AgCuGa2Se4(101) surface (I-4), terminated by Ag over Se and Cu and, on the other side, terminated by Se over Ga / r²SCAN / mean surface energy 0.41 J/m² / mean tensile surface stress averaged over directions 0.0 N/m
Al2ErGe2(10-10) surface (P-3m1), terminated by Er over AlGe and, on the other side, terminated by AlGe over AlGe / r²SCAN / mean surface energy 1.00 J/m² / mean tensile surface stress averaged over directions 0.6 N/m
InSc2Se(10-11) surface (P6_3/mmc), terminated by Sc over Se and, on the other side, terminated by In over Sc and Se / r²SCAN / mean surface energy 0.91 J/m² / mean tensile surface stress averaged over directions 0.1 N/m
Hf3ScSi4(100) surface (Pm), terminated by HfSi over Si and, on the other side, terminated by ScSi over Si / r²SCAN / mean surface energy 1.75 J/m² / mean tensile surface stress averaged over directions 0.9 N/m
Au2Ba8NiPd(010) surface (P2/m), terminated by Ba2Pd over Ba2Au and, on the other side, terminated by Ba2Au over Ba2Ni / r²SCAN / mean surface energy 0.48 J/m² / mean tensile surface stress averaged over directions 0.2 N/m
ScCo6Ge4 (P-6m2), (10-10) surface, ending in half a plane of Sc over Co and, on the other side, ending in half a plane of Sc over 2 Co / r²SCAN / mean surface energy 1.92 J/m² / mean tensile surface stress averaged over directions -0.5 N/m
B2DyRh3(0001) surface (P6/mmm), terminated by 3 Rh over DyB2 and, on the other side, terminated by DyB2 over 3 Rh / r²SCAN / mean surface energy 2.21 J/m² / mean tensile surface stress averaged over directions 1.9 N/m
Ca2CuGe4Mn3(001) surface (P-4m2), terminated by Ge over 2 Mn and, on the other side, terminated by Ca over Ge and MnCu / r²SCAN / mean surface energy 1.25 J/m² / mean tensile surface stress averaged over directions 0.0 N/m
Dy4MgRh(111) surface (F-43m), terminated by 3 Dy over Mg and, on the other side, terminated by 3 Dy over Mg3Rh / r²SCAN / mean surface energy 1.06 J/m² / mean tensile surface stress averaged over directions 0.9 N/m
wurtzite BiIn(0001) surface, terminated by Bi over In and, on the other side, terminated by In over Bi / r²SCAN+rVV10 / mean surface energy 0.60 J/m² / mean tensile surface stress averaged over directions 0.3 N/m
RhSnYb(11-21) surface (P-62m), terminated by RhSn over Yb and, on the other side, terminated by 2 Rh over 2 Yb / r²SCAN / mean surface energy 1.08 J/m² / mean tensile surface stress averaged over directions 1.2 N/m
ordered BaTe0.5Se2.5(001) surface (Cm), terminated by Te over BaSe2 and, on the other side, terminated by 2 Se over Ba / r²SCAN+rVV10 / mean surface energy 0.39 J/m² / mean tensile surface stress averaged over directions 0.6 N/m
RhSb2Y6(11-20) surface (P-62m), terminated by Y over 2 Y and, on the other side, terminated by 2 Y over RhSb2 / r²SCAN+rVV10 / mean surface energy 1.13 J/m² / mean tensile surface stress averaged over directions 1.1 N/m
O12TiV7(001) surface (P1), terminated by 2 O over 2 V / r²SCAN / mean surface energy 1.44 J/m² / mean tensile surface stress averaged over directions 0.9 N/m
defect chalcopyrite In2Se4Zn(001) surface, terminated by a half-occupied layer of In over 2 Se / r²SCAN+rVV10 / mean surface energy 0.85 J/m² / filled surface states above valence top 0.46 eV / mean tensile surface stress averaged over directions 0.4 N/m
BaCu2F2S2Sr(100) surface (P4mm), terminated by SrCuSF over BaCuSF and, on the other side, terminated by BaCuSF over SrCuSF / r²SCAN / mean surface energy 0.58 J/m² / empty surface states below conduction bottom 0.59 eV / mean tensile surface stress averaged over directions -0.4 N/m
CdCl5Cs3(110) surface (I4/mcm), terminated by Cs2Cl2 over CsCl2 and, on the other side, terminated by CsCl2 over Cs2Cd2Cl4 / r²SCAN+rVV10 / mean surface energy 0.28 J/m² / filled surface states above valence top 0.43 eV / mean tensile surface stress averaged over directions 0.1 N/m
MoO2Sn(001) surface (C2/m), terminated by Sn over O and, on the other side, terminated by O over Mo / r²SCAN+rVV10 / mean surface energy 0.74 J/m² / mean tensile surface stress averaged over directions 0.3 N/m
full-Heusler Co2GaHf(100) surface, terminated by 2 Co over HfGa and, on the other side, terminated by HfGa over 2 Co / r²SCAN / mean surface energy 2.59 J/m² / mean tensile surface stress averaged over directions 3.5 N/m
AlCa2P3Pt7(001) surface (I-4m2), terminated by Ca over Pt and, on the other side, terminated by P over 2 Pt / r²SCAN / mean surface energy 1.30 J/m² / mean tensile surface stress averaged over directions 1.6 N/m
Ti6Co16Si7 (Fm-3m), (110) surface, ending in 2 Co over 2 Ti and, on the other side, ending in Ti2Co8Si3 over 2 Co / r²SCAN / mean surface energy 2.36 J/m² / mean tensile surface stress averaged over directions 1.9 N/m
CaO4Sn2(001) surface (Imma), terminated by Sn2O4 over Sn and, on the other side, terminated by Sn over 2 O / r²SCAN / mean surface energy 0.77 J/m² / filled surface states above valence top 0.30 eV / empty surface states below conduction bottom 0.66 eV / mean tensile surface stress averaged over directions 0.9 N/m
Ba2SbSe5Sn(132) surface (Cmc2_1), terminated by Sn over Sb and, on the other side, terminated by Se over Se / r²SCAN+rVV10 / mean surface energy 0.39 J/m² / mean tensile surface stress averaged over directions 0.3 N/m
Ca3MgSr4(001) surface (P4/mmm), terminated by Sr over Mg and, on the other side, terminated by Ca over Sr, Ca, Sr and Ca / r²SCAN / mean surface energy 0.42 J/m² / mean tensile surface stress averaged over directions 0.5 N/m